{"compound": "Mg5S4Te", "space_group": "I-4", "method": "r²SCAN", "orientationally averaged electronic relative permittivity εr,∞": 4.091, "polarization-averaged long-wavelength refractive index": 2.023, "optical birefringence (extraordinary minus ordinary)": -0.004}
{"compound": "rhombohedral ordered Ga0.8Al0.2P0.6As0.4", "space_group": "R3m", "system": "+3% biaxial strain in the (10-10) plane", "method": "r²SCAN", "remark": "doubtful", "orientationally averaged electronic relative permittivity εr,∞": 10.02, "polarization-averaged long-wavelength refractive index": 3.165}
{"compound": "rhombohedral ordered Zn0.5Cd0.5SnO3", "space_group": "R3", "method": "PBEsol", "remark": "doubtful", "orientationally averaged electronic relative permittivity εr,∞": 5.154, "polarization-averaged long-wavelength refractive index": 2.270}
{"compound": "monoclinic CuNbO3", "space_group": "C2/m", "system": "+2.4% biaxial strain in the (001) plane", "method": "r²SCAN", "remark": "doubtful", "orientationally averaged electronic relative permittivity εr,∞": 5.742, "polarization-averaged long-wavelength refractive index": 2.396}
{"compound": "tetragonal Al4AsNP2", "space_group": "P-4m2", "method": "PBEsol", "remark": "doubtful", "orientationally averaged electronic relative permittivity εr,∞": 9.366, "polarization-averaged long-wavelength refractive index": 3.061}
{"compound": "cubic ordered Mg2Si0.5Ge0.5O4", "space_group": "F-43m", "method": "PBEsol", "orientationally averaged electronic relative permittivity εr,∞": 3.270, "polarization-averaged long-wavelength refractive index": 1.808, "optical birefringence (extraordinary minus ordinary)": 0.000}
{"compound": "monoclinic AgCNS", "method": "GAM", "orientationally averaged electronic relative permittivity εr,∞": 4.323, "polarization-averaged long-wavelength refractive index": 2.079}
{"compound": "monoclinic AgKO3SZn3", "space_group": "Cm", "method": "PBEsol", "remark": "doubtful", "orientationally averaged electronic relative permittivity εr,∞": 5.485, "polarization-averaged long-wavelength refractive index": 2.342}
{"compound": "monoclinic Br4CdI2InTl", "space_group": "C2", "method": "PBEsol", "orientationally averaged electronic relative permittivity εr,∞": 4.685, "polarization-averaged long-wavelength refractive index": 2.164}
{"compound": "trigonal O9Sr3Ti2Zr", "space_group": "P-3m1", "method": "PBEsol+U", "orientationally averaged electronic relative permittivity εr,∞": 5.374, "polarization-averaged long-wavelength refractive index": 2.318, "optical birefringence (extraordinary minus ordinary)": 0.000}
{"compound": "trigonal ordered Cd0.5Hg0.5Be2S3", "space_group": "P3m1", "method": "PBEsol", "remark": "doubtful", "orientationally averaged electronic relative permittivity εr,∞": 6.630, "polarization-averaged long-wavelength refractive index": 2.575}
{"compound": "MgHgZn3S5", "space_group": "R3m", "method": "PBEsol", "remark": "doubtful", "orientationally averaged electronic relative permittivity εr,∞": 6.352, "polarization-averaged long-wavelength refractive index": 2.520}